IrLa2Sr (R3m, no. 160) by r2SCAN => Drude plasma frequency 2.64 eV, square root of the mean-square Fermi velocity 3.73 ×10⁵ m/s, interconnect figure of merit ρλ 27.7 ×10⁻¹⁶ Ω m², minimum plasma frequency 2.61 eV, ω_p,max 2.70 eV, electrical resistivity times electron mean free path (ρ·λ) for transport along the best axis 26.0 ×10⁻¹⁶ Ω m²
Mg5ScY4 (P4/mmm, no. 123) by r2SCAN => Drude plasma frequency 3.11 eV, square root of the mean-square Fermi velocity 3.27 ×10⁵ m/s, interconnect figure of merit ρλ 18.9 ×10⁻¹⁶ Ω m², minimum plasma frequency 2.83 eV, ω_p,max 3.24 eV, electrical resistivity times electron mean free path (ρ·λ) for transport along the best axis 17.0 ×10⁻¹⁶ Ω m²
Al3NiY2 (P63/mmc, no. 194) by r2SCAN => Drude plasma frequency 3.39 eV, square root of the mean-square Fermi velocity 3.35 ×10⁵ m/s, interconnect figure of merit ρλ 15.2 ×10⁻¹⁶ Ω m², minimum plasma frequency 3.12 eV, ω_p,max 3.89 eV, electrical resistivity times electron mean free path (ρ·λ) for transport along the best axis 11.4 ×10⁻¹⁶ Ω m²
CuRhNiHf (Pmmm, no. 47) by r2SCAN => Drude plasma frequency 2.77 eV, square root of the mean-square Fermi velocity 4.12 ×10⁵ m/s, interconnect figure of merit ρλ 35.1 ×10⁻¹⁶ Ω m², minimum plasma frequency 2.56 eV, ω_p,max 2.99 eV, electrical resistivity times electron mean free path (ρ·λ) for transport along the best axis 31.3 ×10⁻¹⁶ Ω m²
Zn5Pt3 (Cmmm, no. 65) by r2SCAN => Drude plasma frequency 5.76 eV, square root of the mean-square Fermi velocity 9.17 ×10⁵ m/s, interconnect figure of merit ρλ 14.4 ×10⁻¹⁶ Ω m², minimum plasma frequency 4.86 eV, ω_p,max 6.58 eV, electrical resistivity times electron mean free path (ρ·λ) for transport along the best axis 11.2 ×10⁻¹⁶ Ω m²
AlCo2Mg2 (Immm, no. 71) by r2SCAN => Drude plasma frequency 3.98 eV, square root of the mean-square Fermi velocity 4.78 ×10⁵ m/s, interconnect figure of merit ρλ 16.6 ×10⁻¹⁶ Ω m², minimum plasma frequency 2.29 eV, ω_p,max 5.65 eV, electrical resistivity times electron mean free path (ρ·λ) for transport along the best axis 9.41 ×10⁻¹⁶ Ω m²
Hf4BC2 (Cmcm) by r2SCAN => Drude plasma frequency 2.99 eV, square root of the mean-square Fermi velocity 3.36 ×10⁵ m/s, interconnect figure of merit ρλ 19.5 ×10⁻¹⁶ Ω m², minimum plasma frequency 2.32 eV, ω_p,max 3.65 eV, electrical resistivity times electron mean free path (ρ·λ) for transport along the best axis 13.5 ×10⁻¹⁶ Ω m²
RhPt2Si (C2/m, no. 12) by r2SCAN => Drude plasma frequency 3.36 eV, square root of the mean-square Fermi velocity 2.91 ×10⁵ m/s, interconnect figure of merit ρλ 14.0 ×10⁻¹⁶ Ω m², minimum plasma frequency 2.98 eV, ω_p,max 3.60 eV, electrical resistivity times electron mean free path (ρ·λ) for transport along the best axis 11.8 ×10⁻¹⁶ Ω m²
La2MnNiGe4 (Amm2) by r2SCAN => Drude plasma frequency 2.20 eV, square root of the mean-square Fermi velocity 2.75 ×10⁵ m/s, interconnect figure of merit ρλ 31.3 ×10⁻¹⁶ Ω m², minimum plasma frequency 1.72 eV, ω_p,max 2.62 eV, electrical resistivity times electron mean free path (ρ·λ) for transport along the best axis 24.1 ×10⁻¹⁶ Ω m²
LaPd4As3 (P4/mmm) by r2SCAN => Drude plasma frequency 4.35 eV, square root of the mean-square Fermi velocity 5.26 ×10⁵ m/s, interconnect figure of merit ρλ 14.2 ×10⁻¹⁶ Ω m², minimum plasma frequency 3.69 eV, ω_p,max 4.65 eV, electrical resistivity times electron mean free path (ρ·λ) for transport along the best axis 12.4 ×10⁻¹⁶ Ω m²
InAu6Sr12 (Im-3, no. 204) by r2SCAN => Drude plasma frequency 1.78 eV, square root of the mean-square Fermi velocity 2.37 ×10⁵ m/s, interconnect figure of merit ρλ 39.9 ×10⁻¹⁶ Ω m²
Ca8Rh3Ag2 (Cmmm) by r2SCAN => Drude plasma frequency 2.12 eV, square root of the mean-square Fermi velocity 3.70 ×10⁵ m/s, interconnect figure of merit ρλ 42.9 ×10⁻¹⁶ Ω m², minimum plasma frequency 1.97 eV, ω_p,max 2.32 eV, electrical resistivity times electron mean free path (ρ·λ) for transport along the best axis 36.9 ×10⁻¹⁶ Ω m²
Cu4BaGe2 (Cmmm, no. 65) by r2SCAN => Drude plasma frequency 5.30 eV, square root of the mean-square Fermi velocity 7.07 ×10⁵ m/s, interconnect figure of merit ρλ 13.0 ×10⁻¹⁶ Ω m², minimum plasma frequency 4.79 eV, ω_p,max 5.67 eV, electrical resistivity times electron mean free path (ρ·λ) for transport along the best axis 11.1 ×10⁻¹⁶ Ω m²
GaInV4N2 (P-6m2, no. 187) by r2SCAN => Drude plasma frequency 2.92 eV, square root of the mean-square Fermi velocity 2.70 ×10⁵ m/s, interconnect figure of merit ρλ 16.3 ×10⁻¹⁶ Ω m², minimum plasma frequency 0.86 eV, ω_p,max 3.53 eV, electrical resistivity times electron mean free path (ρ·λ) for transport along the best axis 11.2 ×10⁻¹⁶ Ω m²
ScZr2Ga2 (P4/mbm) by r2SCAN => Drude plasma frequency 2.53 eV, square root of the mean-square Fermi velocity 2.40 ×10⁵ m/s, interconnect figure of merit ρλ 21.7 ×10⁻¹⁶ Ω m², minimum plasma frequency 2.46 eV, ω_p,max 2.66 eV, electrical resistivity times electron mean free path (ρ·λ) for transport along the best axis 20.0 ×10⁻¹⁶ Ω m²
Rb3Be2F8 (R-3m) by r2SCAN => Drude plasma frequency 0.44 eV, square root of the mean-square Fermi velocity 0.31 ×10⁵ m/s, interconnect figure of merit ρλ 85.3 ×10⁻¹⁶ Ω m², minimum plasma frequency 0.34 eV, ω_p,max 0.60 eV, electrical resistivity times electron mean free path (ρ·λ) for transport along the best axis 54.0 ×10⁻¹⁶ Ω m²
V12Ge3Sb (Pmmm, no. 47) by r2SCAN => Drude plasma frequency 2.66 eV, square root of the mean-square Fermi velocity 1.74 ×10⁵ m/s, interconnect figure of merit ρλ 13.7 ×10⁻¹⁶ Ω m², minimum plasma frequency 2.59 eV, ω_p,max 2.72 eV, electrical resistivity times electron mean free path (ρ·λ) for transport along the best axis 13.1 ×10⁻¹⁶ Ω m²
CuCo3Zr4 (Pmm2, no. 25) by r2SCAN => Drude plasma frequency 2.76 eV, square root of the mean-square Fermi velocity 2.44 ×10⁵ m/s, interconnect figure of merit ρλ 17.6 ×10⁻¹⁶ Ω m², minimum plasma frequency 2.07 eV, ω_p,max 3.34 eV, electrical resistivity times electron mean free path (ρ·λ) for transport along the best axis 12.6 ×10⁻¹⁶ Ω m²
Pt2Te (Cmcm, no. 63) by r2SCAN+rVV10 => Drude plasma frequency 3.66 eV, square root of the mean-square Fermi velocity 4.14 ×10⁵ m/s, interconnect figure of merit ρλ 17.1 ×10⁻¹⁶ Ω m², minimum plasma frequency 2.88 eV, ω_p,max 4.26 eV, electrical resistivity times electron mean free path (ρ·λ) for transport along the best axis 12.6 ×10⁻¹⁶ Ω m²
InCu8Y3 (R3m, no. 160) by r2SCAN => Drude plasma frequency 2.67 eV, square root of the mean-square Fermi velocity 3.11 ×10⁵ m/s, interconnect figure of merit ρλ 22.6 ×10⁻¹⁶ Ω m², minimum plasma frequency 2.38 eV, ω_p,max 2.80 eV, electrical resistivity times electron mean free path (ρ·λ) for transport along the best axis 20.3 ×10⁻¹⁶ Ω m²
NiNbTaP (P21/m, no. 11) by r2SCAN => Drude plasma frequency 3.49 eV, square root of the mean-square Fermi velocity 3.75 ×10⁵ m/s, interconnect figure of merit ρλ 15.8 ×10⁻¹⁶ Ω m², minimum plasma frequency 2.84 eV, ω_p,max 4.02 eV, electrical resistivity times electron mean free path (ρ·λ) for transport along the best axis 11.9 ×10⁻¹⁶ Ω m²
Ga2AgPdSr (P4/nmm, no. 129) by r2SCAN => Drude plasma frequency 5.37 eV, square root of the mean-square Fermi velocity 6.94 ×10⁵ m/s, interconnect figure of merit ρλ 12.9 ×10⁻¹⁶ Ω m², minimum plasma frequency 3.88 eV, ω_p,max 5.98 eV, electrical resistivity times electron mean free path (ρ·λ) for transport along the best axis 10.3 ×10⁻¹⁶ Ω m²
RhK2Br2Cl4 (I4/mmm, no. 139) by r2SCAN+rVV10 => Drude plasma frequency 1.40 eV, square root of the mean-square Fermi velocity 1.98 ×10⁵ m/s, interconnect figure of merit ρλ 53.1 ×10⁻¹⁶ Ω m², minimum plasma frequency 1.30 eV, ω_p,max 1.59 eV, electrical resistivity times electron mean free path (ρ·λ) for transport along the best axis 42.3 ×10⁻¹⁶ Ω m²
Cu6BaP2 (P4/mmm, no. 123) by r2SCAN => Drude plasma frequency 4.43 eV, square root of the mean-square Fermi velocity 6.49 ×10⁵ m/s, interconnect figure of merit ρλ 17.9 ×10⁻¹⁶ Ω m², minimum plasma frequency 3.65 eV, ω_p,max 4.77 eV, electrical resistivity times electron mean free path (ρ·λ) for transport along the best axis 15.7 ×10⁻¹⁶ Ω m²